r2SCAN+rVV10 run on hydroxylated α-cristobalite SiO2(101) (single silanols, 4.9 OH/nm²), band of the symmetric Si-Cl stretch of Cl bonded to Si (one mode per cell) at the reacting site after the step O-SiMe3* + SiCl4 → O-SiCl3* + SiMe3Cl (earlier: SiMe3(NMe2) binds at O-H and loses NMe2 as HNMe2), simulation cell of 1.6 nm² (remark: not checked against measurements; the product may have lower forms; less sure, as it couples to atoms that were held) finished: I_IR per cell (E ⊥ surface) = 33 km/mol